DFT results

amorphous InGaZnO4, Ga atom (bonded to 5 O; 3.53 Å from the defect) at an O vacancy holding one H (charge +1; as H on metal; the missing O was bonded to 2 In, 1 Ga and 1 Zn; nearest metals Ga at 2.0 Å, In at 2.3 Å, Zn at 2.3 Å, In at 2.4 Å and Zn at 3.3 Å) by r2SCAN meta-GGA (remark: such values missed their lab check; a learned potential made the glass) -> ⁷¹Ga quadrupole coupling C_Q (eQV_zz/h) -19.3 MHz, electric-field-gradient (EFG) asymmetry η 0.31
Ga₂O₃ in the amorphous phase, Ga atom (bonded to 5 O; to 6 O without the defect; 2.26 Å from the defect) at an O vacancy holding one H (charge -1; as H on metal; the missing O was bonded to 4 Ga; nearest metals Ga at 1.9 Å, Ga at 2.1 Å, Ga at 2.2 Å, Ga at 2.3 Å and Ga at 3.2 Å) by LAK on r²SCAN geometries (remark: such values missed their lab check; a learned potential made the glass; metals trap two of the electrons, and in HSE06 such forms are almost never as stable as charge +1) -> ⁷¹Ga quadrupole coupling C_Q (eQV_zz/h) -19.8 MHz
In-Ga-Zn oxide (amorphous, 1:3:2 metal atomic ratio), Ga atom (bonded to 5 O at 1.85 to 2.07 Å), pristine structure from quench run 7 by LAK on r²SCAN geometries (remark: such values missed their lab check; a learned potential made the glass) -> ⁷¹Ga quadrupole coupling C_Q (eQV_zz/h) 5.5 MHz
In-Ga-Zn oxide (amorphous, 1:2:1 metal atomic ratio), Ga atom (neighbours O at 1.83, 1.85, 1.87 and 1.87 Å; nearest metal Zn at 2.87 Å; 2.39 Å from the defect) at interstitial H (charge +1; as a hydroxyl; nearest metals Ga at 2.4 Å, Zn at 2.7 Å, In at 2.7 Å, Ga at 2.8 Å and In at 3.0 Å) by HSE06 on r²SCAN geometries (remark: such values missed their lab check; a learned potential made the glass) -> ⁷¹Ga quadrupole coupling C_Q (eQV_zz/h) 23.3 MHz, electric-field-gradient (EFG) asymmetry η 0.69